Simulation summary

1. gaseous MoFCl5, name: pentachlorofluoromolybdenum: r2SCAN-D4//ωB97X-D3(BJ) (remark: not checked against measurements) vertical ionization energy 10.62 eV, adiabatic ionization energy 10.07 eV, vertical electron affinity 4.09 eV, adiabatic electron affinity 4.41 eV, anion vertical detachment energy 4.41 eV
2. amorphous HfO$_{2}$ with 6.7×10¹⁴ OH/cm², tetrakis(dimethylamido)hafnium adsorbed on a full inhibitor layer of iodoethane (bound by EtI → C2H5* + I*; 1.7 per nm²), less one molecule per cell,, 1.19 nm² supercell, gas pressure 10 Pa: transition-state theory on optB88-vdW//r2SCAN+rVV10 (remark: not checked against measurements; one patch of a glass that a learned potential made; with estimated vibrations) log10 of the equilibrium fractional coverage by the intact molecule, ignoring reactions (250 °C) -3.8
3. amorphous SiO$_{2}$ with 4.1×10¹⁴ OH/cm², full inhibitor layer of chlorotrimethylsilane (bound by SiMe3Cl + H* → SiC3H9* + HCl), 1.45 nm² slab cell, inhibitor loading 2.8 molecules/nm²: r2SCAN+rVV10 (remark: one patch of a glass that a learned potential made; the slab has a lower form; this layer may not form) highest occupied level of the slab (relative to vacuum) -6.93 eV, lowest unoccupied level of the slab (relative to vacuum) -1.23 eV
4. 4H-SiC (P63mc), Hf on Si's site, 4H polytype, charge 0, on the Si site with 4 C at 1.88 to 1.89 Å: DFT (r2SCAN) (remark: such values missed their lab check; the frozen core may make Si's shifts 10 to 20% too large) initial-state Si 2p binding-energy shift from the perfect crystal (mean over 9 atoms 3.1 Å from the defect's centre) -0.01 eV, initial-state Si 2p binding-energy shift from the perfect crystal (one atom 3.2 Å from the defect's centre) 0.01 eV, initial-state Si 2p binding-energy shift from the perfect crystal (one atom 4.9 Å from the defect's centre) 0.16 eV